First-principles data

gaseous InMe(SiH3)⁻, singlet, anion of: methyl(silyl)indium by ωB97X-D3(BJ) -> zero-point energy 1.532 eV
adsorbed Ni cluster of size n = 6 on Rh(111), putative global minimum, unreacted with the surface by r2SCAN+rVV10 (remark: this method missed its lab check; the slab's magnetism may be an artefact) -> binding energy per atom against isolated adatoms (positive if bound) 0.53 eV, energy to detach one atom as an isolated adatom 0.84 eV, energy per atom relative to the bulk metal 0.54 eV, binding energy per atom against free atoms (positive if bound) 4.30 eV, energy to split into adsorbed clusters of 4 and 2 atoms 1.38 eV, energy to split into adsorbed clusters of 3 and 3 atoms 1.07 eV
aqueous Si-N acid hydrolysis of Si(NHSiH₃)₃-NH₂ (SiN cluster model) with H₃O⁺, associative attack at 1 molar etchant, with 3 more water molecules included explicitly by ωB97M-V/C-PCM//B3LYP-D4 (remark: this method missed its lab check; ωB97M-V's Si-N barriers are far below those from measured etch rates) -> Gibbs energy barrier at 25 °C (largest rise from the reactants or any minimum reached first) 39.2 kJ/mol, log10 of the Eyring rate per bond in s⁻¹ (25 °C, 1 mol/L of etchant) 5.9
the reaction SiIOCH3* → SiOCH3* + I* on Si-terminated NbSi2(10-12) by r2SCAN+rVV10//rev-vdW-DF2 (remark: the same calculation in rev-vdW-DF2 missed its lab check; the surface itself rearranges) -> activation barrier from the adsorbed reactant 0.09 eV